{"formula": "tetragonal Zr₄ZnGa intermetallic", "sg": "No. 97", "xc": "TM", "remark": "doubtful: it includes the strain energy of another functional's geometry", "enthalpy of formation [eV atom⁻¹]": -0.4}
{"formula": "BaCo2O6", "sg": "P-31m", "xc": "DFT-PBEsol", "enthalpy of formation [eV atom⁻¹]": -1.3}
{"formula": "rhombohedral PbCaS₂ (lead calcium sulfide)", "sg": "No. 166", "xc": "r²SCAN-L", "enthalpy of formation [eV atom⁻¹]": -1.5}
{"formula": "Cu2HgTiTe4", "sg": "I-42m", "xc": "DFT-r2SCAN", "enthalpy of formation [eV atom⁻¹]": -0.3}
{"formula": "orthorhombic RbTlAu₂I₄ (rubidium thallium gold iodide)", "sg": "No. 23", "xc": "SevenNet-0 (machine-learned potential)", "enthalpy of formation [eV atom⁻¹]": -0.7}
{"formula": "Ti3ZnC2", "sg": "P63/mmc", "xc": "WC", "enthalpy of formation [eV atom⁻¹]": -0.7}
{"formula": "trigonal LaKGeF₆", "sg": "No. 143", "xc": "DFT-PBEsol", "enthalpy of formation [eV atom⁻¹]": -3.2}
{"formula": "LuCuNO", "sg": "P4/mmm", "xc": "r²SCAN+rVV10", "enthalpy of formation [eV atom⁻¹]": -1.5}
{"formula": "orthorhombic Mg₂CdSc₆Zn₃ intermetallic", "sg": "No. 65", "xc": "DFT-PBEsol", "enthalpy of formation [eV atom⁻¹]": -0.3}
{"formula": "orthorhombic Sn₄SSe₂Te", "sg": "No. 65", "xc": "MS1", "remark": "doubtful: it includes the strain energy of another functional's geometry", "enthalpy of formation [eV atom⁻¹]": -0.3}
{"formula": "tetragonal InSi₅ (indium silicide)", "sg": "No. 123", "xc": "DFT-PBEsol", "enthalpy of formation [eV atom⁻¹]": 0.3}
{"formula": "orthorhombic TiMo₂Al₉ intermetallic", "sg": "No. 69", "xc": "vdW-DF2", "enthalpy of formation [eV atom⁻¹]": -0.4}
{"formula": "orthorhombic Cu₂CaSiS₂Se₂", "sg": "No. 42", "xc": "DFT-PBEsol", "remark": "doubtful: it relaxed to a cell whose proportions differ from the given one's by over 8%", "enthalpy of formation [eV atom⁻¹]": -0.8}
{"formula": "cubic MgTiIrIn intermetallic", "sg": "No. 216", "xc": "DFT-r2SCAN", "enthalpy of formation [eV atom⁻¹]": -0.5}
{"formula": "monoclinic Al₂B₂N₂SbAs", "sg": "No. 8", "xc": "PET-OMat-S (machine-learned potential)", "enthalpy of formation [eV atom⁻¹]": -0.3}
{"formula": "orthorhombic Pt₅Cu intermetallic", "sg": "No. 65", "xc": "DFT (LDA)", "remark": "doubtful: it includes the strain energy of another functional's geometry", "enthalpy of formation [eV atom⁻¹]": -0.1}
{"formula": "tetragonal ordered In₀.₆Al₀.₄P", "sg": "No. 119", "xc": "DFT (LDA)", "enthalpy of formation [eV atom⁻¹]": -0.4}
{"formula": "Li2MgSnSe2Te2", "sg": "C2", "xc": "DFT-r2SCAN", "enthalpy of formation [eV atom⁻¹]": -0.9}
{"formula": "CaPt3B", "sg": "P-6m2", "xc": "MACE-MPA-0 (machine-learned potential)", "enthalpy of formation [eV atom⁻¹]": -0.7}
{"formula": "monoclinic Bi₂Sn₂Te₄S", "sg": "No. 8", "xc": "SevenNet-l3i5 (machine-learned potential)", "enthalpy of formation [eV atom⁻¹]": -0.2}
{"formula": "Ta2HfC3", "sg": "Immm", "xc": "rSCAN", "remark": "doubtful: it includes the strain energy of another functional's geometry", "enthalpy of formation [eV atom⁻¹]": -0.9}
{"formula": "cubic SrBaCsFrF₆", "sg": "No. 216", "xc": "DFT-PBEsol", "enthalpy of formation [eV atom⁻¹]": -3.4}
{"formula": "tetragonal Y₂ZnSb₄ (yttrium zinc antimonide)", "sg": "No. 115", "xc": "optB88-vdW", "enthalpy of formation [eV atom⁻¹]": -0.7}
{"formula": "rhombohedral ordered In₀.₂₅Ga₀.₇₅P", "sg": "No. 160", "xc": "TPSS", "remark": "doubtful: it includes the strain energy of another functional's geometry", "enthalpy of formation [eV atom⁻¹]": -0.3}